According to r²SCAN, Li4Al3Si3O12Cl in P-43n has a Li root mean square displacement (1D RMSD) at 0 K of 0.089 angstrom, an Al root mean square displacement (1D RMSD) at 0 K of 0.045 angstrom, a Si root mean square displacement (1D RMSD) at 0 K of 0.042 angstrom, an O root mean square displacement (1D RMSD) at 0 K of 0.056 angstrom and a Cl root mean square displacement (1D RMSD) at 0 K of 0.067 angstrom.